First-principles data

r2SCAN meta-GGA run on CrNbO4 in I-4m2, +3% biaxial strain in the (001) plane finished: relative change in the (001) interplanar spacing = -2.668 %
DFT (PBE) run on MgZnF4 in P-42_1m, +2% biaxial strain in the (001) plane finished: relative change in the (001) interplanar spacing = -1.445 %